Rb2S, (111) film, about 9 Å thick | PBE | ionization energy 2.89 eV
MnCoAs (manganese cobalt arsenide) [Pmm2], (100) surface plane, thickness t = 5.3 Å | LDA | D(E) averaged from about 0.2 eV below to about 0.2 eV above EF 0.951 states/eV per atom | spin polarization around the Fermi energy -38.30 % | largest single-site spin moment (m_max) 3.663 Bohr magnetons
rutile (titanium dioxide), neutral Ti vacancy, simulation box of 24 atoms | LDA (remark: doubtful: the moment doesn't fit the electron count, so bands are partly filled on this k-mesh) | total spin magnetic moment of the cell 3.61 Bohr magnetons | largest single-site spin moment (m_max) 0.394 Bohr magnetons
ordered Si0.5Ge0.5C [P-4m2] | SCAN (remark: doubtful: it includes the strain energy of another functional's geometry) | formation energy per atom 0.04 eV atom⁻¹
4H-silicon carbide, (10-10) surface plane, H-terminated 8.0 Å slab | PBEsol | film thickness t between the outermost non-hydrogen atom centers 7.074 Å | minimum interatomic distance excluding H atoms 1.874 Å
Ge5Si2C5 [Pm], neutral Si vacancy (3-fold site), 24-atom cell, μi = μi(pure element) | PET-MAD-S 1.6 (machine-learned potential) | defect formation energy 1.04 eV
L12 PtNi3 [Pm-3m], (111) surface plane, thickness t = 8.4 Å | r2SCAN | D(E) averaged from about 0.2 eV below to about 0.2 eV above EF 0.947 states/eV per atom | spin polarization around the Fermi energy -74.60 % | largest single-site spin moment (m_max) 0.972 Bohr magnetons
Sn3CuO4 (tin copper oxide) [P4mm], In replacing Cu, substitution level 1/4 | AM05 | D(E) averaged from about 0.4 eV below to about 0.4 eV above EF 0.191 states/eV per atom
corundum-type indium oxide [R-3c], (0001) surface plane, thickness t = 9.7 Å | PBEsol | surface energy per unit area 1.20 J/m2
3R-molybdenum diselenide, two-dimensional (2D) nanosheet, 1L | PBE+D3(BJ) | electron affinity (EA) 3.74 eV
ordered Cd0.5Zn0.5Se [P3m1], (11-20) surface plane, thickness t = 4.2 Å | LDA | electron affinity (EA) 3.59 eV
KAgSb2S4 [C2], (100) surface plane, thickness t = 6.8 Å | r2SCANh | computed Eg 2.44 eV
CrB-type zirconium monosilicide, (001) surface plane, thickness t = 13.1 Å | PBE (remark: doubtful: it includes the strain energy of another functional's geometry) | surface energy per unit area 1.77 J/m2
RuNiAl2 [P4/mmm], neutral Al-on-Ru antisite, 32-atom cell | PBE | D(E) averaged from about 0.4 eV below to about 0.4 eV above EF 0.369 states/eV per atom
ordered In0.75Ga0.25Te [I-42m], (100) surface plane, thickness t = 12.3 Å | PET-OMat-S (machine-learned potential) | surface energy per unit area 0.10 J/m2
ordered Ta0.25Nb0.75N [Cm], neutral N vacancy (next to 4 Nb and 2 Ta), 24-atom cell, μi = μi(pure element) | PBEsol | defect formation energy 4.83 eV